{"compound": "Ca4Se3Cl2", "space_group": "R-3m", "method": "r2SCAN+rVV10", "E_exfol [meV Å⁻²]": 12.9}
{"compound": "monoclinic AuCs3", "space_group": "C2/m", "method": "optB86b-vdW", "E_exfol [meV Å⁻²]": 12.2, "single-layer E_vac − E_VBM (E_vac − EF for a metal) [eV]": 2.26, "net magnetic moment per unit area of a freestanding monolayer [μB per nm²]": 0, "computed band gap increase from bulk to freestanding monolayer [eV]": 0.00, "vacuum-level shift from one side of a freestanding layer to the other [eV]": 0.00}
{"compound": "gray As", "space_group": "R-3m", "method": "r2SCAN+rVV10", "E_exfol [meV Å⁻²]": 16.0}
{"compound": "orthorhombic CrCl2F", "space_group": "Immm", "method": "r2SCAN+rVV10", "E_exfol [meV Å⁻²]": 13.9}
{"compound": "monoclinic TaCoTe2", "space_group": "P21/c", "method": "r2SCAN+rVV10", "E_exfol [meV Å⁻²]": 23.4}
{"compound": "rhombohedral InAsTe3", "space_group": "R3m", "method": "optB86b-vdW", "E_exfol [meV Å⁻²]": 25.5}